Computed values

Q: What does HSE06 on r2SCAN geometries give for a Ga atom (bonded to 5 O; 3.72 Å from the defect) at an O vacancy holding one H (charge +1; as H on metal; the missing O was bonded to 2 Ga and 1 Zn; nearest metals Ga at 1.8 Å, Zn at 2.0 Å, Ga at 2.8 Å, In at 2.9 Å and In at 3.4 Å) in InGaZnO4 (amorphous) (remark: such values missed their lab check; a learned potential made the glass; includes a lasting rearrangement of the glass)?
A: The C_Q (e²qQ/h) of ⁷¹Ga is -13.7 MHz.